First-principles data

trigonal RuCoAg2Al6 (P3m1) ((10-10) in-plane biaxial strain of -2.4%) was studied in HSEsol+SOC, where its calculated electronic band gap equals 0.00 eV.
Within PET-MAD-S 1.6 (machine-learned potential), monoclinic Sr3MoO6 (C2/m) (under uniaxial strain of -2.25% in the [010] direction) is found to have a volume of 14.6 A^3/atom.